Calculated properties

Calculations on IrRh3 (Pmmm) with r²SCAN+D3(BJ)-ATM yield a density of states within about 0.4 eV of the Fermi level of 1.177 states/eV per atom.
With AM05, we obtain for Re substituting for Si in Ni3Si (Pm-3m) (1 in 8) a density of states within about 0.4 eV of the Fermi level of 0.652 states/eV per atom.
Calculations on a neutral Al-on-Ir antisite (Al_Ir) in MoIr₂Al₈ (#71) (calculated in a cell of 44 atoms) with r²SCAN+rVV10 yield a density of states within about 0.4 eV of the Fermi level of 0.302 states/eV per atom.
Calculations on P substituting for C (site 2 of 6) in HfNb7C6Si2 (P3m1) (4.17% P) with HSE06 yield a density of states within about 0.4 eV of the Fermi level of 0.325 states/eV per atom.